Computed values

| formula | case | method | remark | reaction energy for chemisorption from the gas, with reaction at the surface (negative = exothermic) [eV] |
|---|---|---|---|---|
| amorphous SiO₂ bearing 4.1 Si-CH₃ per nm², with adsorbed BF₃ | coverage 0.69 per nm², reacted: split into BCH3F2 (with CH3 from the surface, unbound) and F (on Si), 1 B-F bond opened | RPBE-D3//r²SCAN+rVV10 | not checked against measurements; one small patch, and a learned potential made the glass; other products may be lower | -0.68 |